Computed values

TaCl5 adsorbed on aminated monoclinic HfO2 (001) with surface densities of 3.8 bridging NH2 and 3.8 bridging OH per nm², adsorbed without dissociation, 0.95/nm² by r2SCAN+rVV10 (remark: partly dissociated, with a bond stretched by over 18%; the surface is metastable, as it has a lower form) → shortest Cl(adsorbate)-Hf(surface) bond length 2.64 Å, shortest Ta(adsorbate)-N(surface) bond length 2.30 Å, shortest Ta(adsorbate)-O(surface) bond length 1.96 Å, shortest O-H···Cl hydrogen bond length, from surface H to acceptor Cl 2.31 Å, largest change in Ta-Cl bond length on adsorption 0.429 Å
CH3C(CH2)NC adsorbed on Ni/Si-terminated NiSi(111) precovered with 13.0 Si per nm², 1.16 nm² cell by optB88-vdW//rev-vdW-DF2 (remark: the same calculation in rev-vdW-DF2 missed its lab check on clean surfaces; the surface itself rearranges; the clean surface was searched harder than the layer) → adsorption energy difference from the bare surface (positive if weaker) 0.53 eV
amorphous indium-gallium oxide (1:5 In:Ga), In atom (bonded to 5 O; 3.88 Å from the defect) at interstitial H (charge -1; as H on metal; nearest metals Ga at 1.5 Å, Ga at 2.6 Å, Ga at 2.7 Å, In at 2.8 Å and Ga at 3.1 Å) by LAK on r2SCAN geometries (remark: such values missed their lab check, which had only other elements; a learned potential made the glass; usually not the lowest form at this charge; includes a lasting rearrangement of the glass) → ¹¹⁵In NMR quadrupolar coupling parameter C_Q 129 MHz
hydrogenated amorphous silicon carbonitride (SiCN:H) with 21% H (modelled as Si46N32C26H28), reaction Si-H + H2 → Si-H + H2 of one molecule with one Si-H bond, at one 1.49 Å bond picked as typical, with the attacked Si bonded to 1 H, 1 N and 2 C, and the leaving H to 1 Si by PBE0-D3(BJ) on r2SCAN+rVV10 geometries (remark: barely checked against measurements; the glass is a bond-switching model; other bonds change too; this glass's gap and easiest reactions may be those of defects; probably about 0.2 eV too low, to judge by coupled cluster on molecules) → E(TS) − E(free molecule) − E(empty glass) 2.51 eV, activation energy relative to the molecule's lowest-energy state next to the bond 2.45 eV
NH2/α-Al2O3(1-102), hydroxylated (terminal OH: 4.1 nm⁻², bridging OH: 4.1 nm⁻²), adsorbed without dissociation, 0.82/nm² by r2SCAN+rVV10 → Bader net charge on the adsorbed molecule or its fragments -0.08 e, VL shift upon adsorption -0.45 eV, absolute Hirshfeld spin moment of the adsorbate 0.81 μB
ZrO2 in space group Pca2₁ (No. 29), +1% biaxial strain in the (011) plane of the film by r2SCAN+rVV10 → mean bond distance of Zr to its bonded neighbours 2.151 Å, mean bond distance of O to its bonded neighbours 2.150 Å
BN (space group F-43m), C on N's site next to a vacancy of N, charge +2, Cs symmetry, local vibrational mode: the only one, mainly a stretch of B-C by r2SCAN meta-GGA (remark: may lie within the host's longitudinal optical band) → ¹²C→¹³C isotope shift of the harmonic frequency for the defect's C atom -20.4 cm^-1, vibrational isotope shift Δν in the harmonic approximation with one B lying 1.48 Å from the defect's C changed from ¹¹B to ¹⁰B 28.8 cm^-1
Ru (space group Fm-3m), under a constant hydrostatic pressure of 4 GPa, in tension along [100], other stresses relaxed, stress and strain counted from the hydrostatic state by r2SCAN meta-GGA → ε_trans (⊥ load, ⊥ [010]) at ε_axial = +1% -0.3 %, ε_trans (⊥ load, ⊥ [010]) at ε_axial = +2.5% -0.8 %, ε_trans (⊥ load, ⊥ [010]) at ε_axial = +5% -1.5 %
Cd-doped wurtzite ZnO with Cd on 25% of cation sites, (0001) film biaxially strained by +3%, one Zn36Cd12O48 SQS, P reversal in 48 f.u., lowest path found, path unconstrained by DFT-LDA (remark: not checked against measurements) → ΔEsw (switching barrier) 44.7 meV per formula unit
Al3Hf (space group I4/mmm), free-standing (112) slab, 0.23 nm thick,, D0_22 structure, 1 atomic layer thick by r2SCAN meta-GGA (remark: the relaxation wasn't fully converged; magnetic here, unlike the bulk, perhaps spuriously; functionals differ widely on its moments) → N(EF) 0.814 states/(eV atom)
wurtzite GaN, P_{N}-Al_{Ga}, μ_tot(q = +1) = 1 μB, μ_tot(q = 0) = 0 μB by r2SCAN meta-GGA (remark: the pair isn't bound at some charges; one charge would lose its carrier to a band; depends on the cell's size; from an extrapolated curve; such values missed their lab check) → Franck–Condon shift dFC in charge state +1, from the geometry of charge state 0 0.21 eV, electron–phonon coupling strength (Huang–Rhys factor) in charge state +1, from the geometry of charge state 0 3.8
the aqueous cleavage of the Ta-O bond of TaO(OH)2-OTaO(OH)2 (a cluster model of Ta2O5) by NH2OH (by its O), 3 further explicit waters, etchant at 1 mol/L, a path on which the metal first binds the new group by B3LYP-D4/C-PCM (remark: this method missed its lab check; the metal has fewer neighbors than in many solids, so may react far more easily than its film; the metal may hold too few waters; ωB97M-V's barriers on metals are below measured ones; forms with a further bridge, which can be much lower, were left out) → ΔG(lower → upper point) at T = 25 °C using the barrier-determining pair from ωB97M-V 58.1 kJ mol⁻¹
pristine platinum (111) substrate, Ga atom (in C2H5Ga; bonded to C, and to 3 Pt of the surface) of reacted GaEt3 (split into C2H5Ga (on Pt) and 2 × C2H5 (on Pt)), areal coverage of 0.94 per square nanometer by PBEsol ΔSCF on r2SCAN+rVV10 geometries (remark: its lab check passed, but had no case like this; its calibration, in a metal, may not carry over; other products may be lower) → Ga 2p3/2 binding energy (referenced to the Fermi level, calibrated to one measured line) 1116.19 eV
amorphous indium gallium zinc oxide with an atomic ratio of In:Ga:Zn = 3:1:2, O atom (bonded to 3 In and 1 Zn; 2.89 Å from the defect) at an O vacancy with one H 4.4 Å away (charge -1; as H on metal; the missing O was bonded to 3 In; the metals nearest to the vacant site are In at 1.5 Å, In at 2.2 Å, Ga at 2.5 Å, In at 2.7 Å and In at 3.5 Å) by r2SCAN meta-GGA (remark: such values missed their lab check; a learned potential made the glass; it may ionize in a larger cell; metals trap two of the electrons, and in HSE06 such forms are almost never as stable as charge +1; includes a lasting rearrangement of the glass) → C_Q (e²qQ/h) of ¹⁷O 1.93 MHz, EFG asymmetry parameter η 0.58
HCHO* → CH2* + O* step on Mo(110) with a PhCH3 precoverage of 1.1 nm⁻², A = 1.75 nm² by r2SCAN+rVV10//rev-vdW-DF2 (remark: the same calculation in rev-vdW-DF2 missed its lab check on clean surfaces' barriers; any barrier to entering the layer is left out) → energy of the activated complex relative to the reactant in the gas phase -2.24 eV
amorphous indium-zinc oxide (1:5 In:Zn), Zn atom (bonded to 4 O; 3.96 Å from the defect) at interstitial H (charge +1; as a hydroxyl; nearest metals Zn at 2.3 Å, Zn at 2.4 Å, Zn at 2.5 Å, Zn at 2.5 Å and Zn at 2.8 Å) by r2SCAN meta-GGA (remark: such values missed their lab check; a learned potential made the glass) → nuclear quadrupole coupling constant C_Q of ⁶⁷Zn 23.0 MHz, EFG asymmetry parameter η 0.14